Computed values

formula	space group	theory	average Bader volume per Tl atom [Å^3]	average Bader volume per Al atom [Å^3]	average Bader volume per Ti atom [Å^3]	average Bader volume per O atom [Å^3]
TlAlTiO4	Imm2, No. 44	r2SCAN	33.4	3.6	8.4	18.4